{"compound": "Cu(dmap)2 adsorbed on Al-terminated θ-CuAl2(001)", "system": "dmap: 1-dimethylamino-2-propoxide", "method": "rev-vdW-DF2", "remark": "this method missed its lab check on binding energies", "harmonic free energy of adsorption at 10 Pa (200 °C) [eV]": -3.06, "harmonic free energy of adsorption at 10 Pa (300 °C) [eV]": -2.75, "harmonic free energy of adsorption at 10 Pa (400 °C) [eV]": -2.45}
{"compound": "BH2N(CH3)2/Mo(111)", "method": "RPBE//rev-vdW-DF2", "remark": "the same calculation in rev-vdW-DF2 missed its lab check on binding energies", "harmonic free energy of adsorption at 10 Pa (200 °C) [eV]": 0.50, "harmonic free energy of adsorption at 10 Pa (300 °C) [eV]": 0.77, "harmonic free energy of adsorption at 10 Pa (400 °C) [eV]": 1.04}
{"compound": "Mo(CO)6 adsorbed on Si-terminated tetragonal MoSi2(112)", "method": "r2SCAN+rVV10//rev-vdW-DF2", "remark": "the same calculation in rev-vdW-DF2 missed its lab check on binding energies; some starts fell apart, so it may be short-lived", "harmonic free energy of adsorption at 10 Pa (200 °C) [eV]": 0.78, "harmonic free energy of adsorption at 10 Pa (300 °C) [eV]": 1.07, "harmonic free energy of adsorption at 10 Pa (400 °C) [eV]": 1.36}
{"compound": "CH(CH2CH3)CH2CH2CH2CH2 ring adsorbed on Ru(10-11)", "method": "optB88-vdW//rev-vdW-DF2", "remark": "the same calculation in rev-vdW-DF2 missed its lab check on binding energies", "harmonic free energy of adsorption at 10 Pa (200 °C) [eV]": 0.16, "harmonic free energy of adsorption at 10 Pa (300 °C) [eV]": 0.42, "harmonic free energy of adsorption at 10 Pa (400 °C) [eV]": 0.67}
{"compound": "N2 adsorbed on IrAl(110) exposing both Al and Ir atoms", "method": "rev-vdW-DF2", "remark": "this method missed its lab check on binding energies", "harmonic free energy of adsorption at 10 Pa (200 °C) [eV]": 0.52, "harmonic free energy of adsorption at 10 Pa (300 °C) [eV]": 0.75, "harmonic free energy of adsorption at 10 Pa (400 °C) [eV]": 0.97}
{"compound": "SiClF3 adsorbed on CoSi(100) exposing both Co and Si atoms", "method": "rev-vdW-DF2", "remark": "this method missed its lab check on binding energies", "harmonic free energy of adsorption at 10 Pa (200 °C) [eV]": 0.78, "harmonic free energy of adsorption at 10 Pa (300 °C) [eV]": 1.01, "harmonic free energy of adsorption at 10 Pa (400 °C) [eV]": 1.24}
{"compound": "CH3Br adsorbed on the Si-terminated TaSi2(10-12) surface", "method": "r2SCAN+rVV10//rev-vdW-DF2", "remark": "the same calculation in rev-vdW-DF2 missed its lab check on binding energies", "harmonic free energy of adsorption at 10 Pa (200 °C) [eV]": 0.63, "harmonic free energy of adsorption at 10 Pa (300 °C) [eV]": 0.85, "harmonic free energy of adsorption at 10 Pa (400 °C) [eV]": 1.07}
{"compound": "Al(N(CH3)2)2(iPr-amd) adsorbed on Al/Ni-terminated NiAl(110)", "system": "iPr-amd: N,N'-diisopropylacetamidinate", "method": "rev-vdW-DF2", "remark": "this method missed its lab check on binding energies", "harmonic free energy of adsorption at 10 Pa (200 °C) [eV]": -0.12, "harmonic free energy of adsorption at 10 Pa (300 °C) [eV]": 0.25, "harmonic free energy of adsorption at 10 Pa (400 °C) [eV]": 0.62}
{"compound": "CH3NCCH2 adsorbed on Al-terminated RuAl(100)", "method": "rev-vdW-DF2", "remark": "this method missed its lab check on binding energies", "harmonic free energy of adsorption at 10 Pa (200 °C) [eV]": -1.04, "harmonic free energy of adsorption at 10 Pa (300 °C) [eV]": -0.74, "harmonic free energy of adsorption at 10 Pa (400 °C) [eV]": -0.45}
{"compound": "Ni(CH2CHCH2)2 adsorbed on Ni-terminated δ-Ni2Si(100) (axes b < a < c)", "method": "RPBE//rev-vdW-DF2", "remark": "the same calculation in rev-vdW-DF2 missed its lab check on binding energies", "harmonic free energy of adsorption at 10 Pa (200 °C) [eV]": 0.19, "harmonic free energy of adsorption at 10 Pa (300 °C) [eV]": 0.47, "harmonic free energy of adsorption at 10 Pa (400 °C) [eV]": 0.76}
{"compound": "CH3CH(CH3)NCH2 on the Ni/Si-terminated NiSi(010) surface (b < a < c setting)", "method": "rev-vdW-DF2", "remark": "this method missed its lab check on binding energies", "harmonic free energy of adsorption at 10 Pa (200 °C) [eV]": -1.10, "harmonic free energy of adsorption at 10 Pa (300 °C) [eV]": -0.81, "harmonic free energy of adsorption at 10 Pa (400 °C) [eV]": -0.53}
{"compound": "MoF5 adsorbed on Si-terminated Mo3Si(110)", "method": "r2SCAN+rVV10//rev-vdW-DF2", "remark": "the same calculation in rev-vdW-DF2 missed its lab check on binding energies; some starts fell apart, so it may be short-lived", "harmonic free energy of adsorption at 10 Pa (200 °C) [eV]": -1.60, "harmonic free energy of adsorption at 10 Pa (300 °C) [eV]": -1.29, "harmonic free energy of adsorption at 10 Pa (400 °C) [eV]": -0.99}
{"compound": "AlClI2 adsorbate on Al-terminated γ-TiAl (110)", "method": "rev-vdW-DF2", "remark": "this method missed its lab check on binding energies", "harmonic free energy of adsorption at 10 Pa (200 °C) [eV]": -0.86, "harmonic free energy of adsorption at 10 Pa (300 °C) [eV]": -0.59, "harmonic free energy of adsorption at 10 Pa (400 °C) [eV]": -0.32}
{"compound": "CH3CCH adsorbed on Si-terminated IrSi(011) (axes b < a < c)", "method": "optB88-vdW//rev-vdW-DF2", "remark": "the same calculation in rev-vdW-DF2 missed its lab check on binding energies", "harmonic free energy of adsorption at 10 Pa (200 °C) [eV]": -0.61, "harmonic free energy of adsorption at 10 Pa (300 °C) [eV]": -0.33, "harmonic free energy of adsorption at 10 Pa (400 °C) [eV]": -0.06}
{"compound": "Al(CH3)2I adsorbed on the Al-terminated Al3Ta(110) surface", "method": "RPBE//rev-vdW-DF2", "remark": "the same calculation in rev-vdW-DF2 missed its lab check on binding energies; some starts fell apart, so it may be short-lived", "harmonic free energy of adsorption at 10 Pa (200 °C) [eV]": 0.75, "harmonic free energy of adsorption at 10 Pa (300 °C) [eV]": 1.04, "harmonic free energy of adsorption at 10 Pa (400 °C) [eV]": 1.32}
{"compound": "cyclo[CH(SiCl3)CHCHCHCH] ring adsorbed on the Si-terminated TiSi2(111) surface (C54 structure)", "method": "r2SCAN+rVV10//rev-vdW-DF2", "remark": "the same calculation in rev-vdW-DF2 missed its lab check on binding energies", "harmonic free energy of adsorption at 10 Pa (200 °C) [eV]": 0.69, "harmonic free energy of adsorption at 10 Pa (300 °C) [eV]": 0.99, "harmonic free energy of adsorption at 10 Pa (400 °C) [eV]": 1.29}